| crystal | system | method | Si-Cl distance at the transition state (a bond that the reaction forms) [Å] | Si-H distance at the transition state (a bond that the reaction forms) [Å] | chlorine–hydrogen separation in the transition state for the bond that breaks [Å] | scissile Si–Si bond length in the transition-state geometry [Å] | lower limit on the imaginary-mode frequency νi at the saddle point [cm-1] |
|---|---|---|---|---|---|---|---|
| Si(100)-(2×1), with one Cl on each dimer atom | etch step (*Si)2(*SiCl)SiCl + HCl(g) → (*Si)2SiCl2 + *SiHCl (HCl breaking the Si-Si dimer bond; biaxially strained by -2%), 1.14 nm² cell | r2SCAN+rVV10 | 3.12 | 1.73 | 1.84 | 2.91 | 662 |